compound  space group  case  method  remark  result
intermetallic Ir₂Co₈NiRh  No. 5  -  r²SCAN  -  density of states within about 0.4 eV of the Fermi energy 0.962 states/eV per atom; spin polarisation near the Fermi level -57.07 %; maximum local spin moment 1.969 Bohr magnetons
intermetallic Ta₅VPt₂  No. 115  non-spin-polarized  DFT-LDA  doubtful: it includes the strain energy of another functional's geometry  energy relative to the solution obtained from ferromagnetic initial spins -1.82 meV per V atom